First-principles data

| Crystal | Space group | Case | Method | Remark | Result |
|---|---|---|---|---|---|
| m-ZrO2 | - | (V_{O} + Ta_{Zr}) complex, O site (3 × Zr, 2.05–2.16 Å), q = -3 | r2SCAN | such values missed their lab check | initial-state O 1s BE shift vs. pristine bulk (one atom at 3.4 Å from the defect center, lower-valued of 2 distinct environments there) -0.50 eV; O 1s BE shift vs. defect-free bulk in the initial-state approximation (single atom 3.4 Å from the defect centre, higher-valued of 2 environments at this distance) -0.38 eV; O 1s BE(defective) − BE(pristine), initial state only, single atom, 4th highest value of 4 kinds of site at 3.6 Å from the defect centre -0.99 eV; initial-state O 1s core-level binding energy shift relative to pristine bulk for an atom 3.6 Å from the defect center (3rd highest value among 4 inequivalent site types at that distance) -0.91 eV; initial-state O 1s BE shift vs. pristine bulk (2-atom average, 3.6 Å from defect center, 2nd highest value of 4 site types there) -0.59 eV; initial-state O 1s BE shift vs. pristine bulk (one atom at 3.6 Å from the defect center, highest-valued of 4 distinct environments there) -0.43 eV |
| monoclinic HfO2 | P21/c | S on O's site next to Zr on Hf's site, charge 0, on the O site with 3 Hf at 2.04 to 2.14 Å | r2SCAN | such values missed their lab check | initial-state ΔBE(O 1s) vs. defect-free crystal (single atom at r = 4.6 Å from defect center) 0.18 eV; initial-state ΔBE(O 1s) vs. defect-free crystal (single atom at r = 4.9 Å from defect center) 0.26 eV |